amorphous SiO2 surface with a coverage of 4.1 OH/nm², etch step (*O)Si(OH)3 + HCOOH(g) → *OH + Si(OCHO)(OH)3(g) (HCOOH breaking the last Si-O back bond; once the site has reacted with 2 H2O), initial coordination shell of the reacting Si: 4 O at 1.61, 1.61, 1.63 and 1.65 Å, scissile bond 1.63 Å, supercell area 1.45 nm² / HSE06-D3(BJ)//r2SCAN+rVV10 with a ωB97M-V cluster correction (remark: r2SCAN+rVV10 missed its lab check on barriers; a higher saddle may lie on the way; one patch of a glass that a learned potential made; one site of one small amorphous model; the surface is metastable, as it has a lower form) / activation energy from the adsorbed state 1.84 eV / relative TS energy (separated reactants = 0) 0.91 eV / reverse barrier height measured from the adsorbed product state 1.35 eV / overall Ea (max. rise from any state to a later one, incl. desorption) 1.84 eV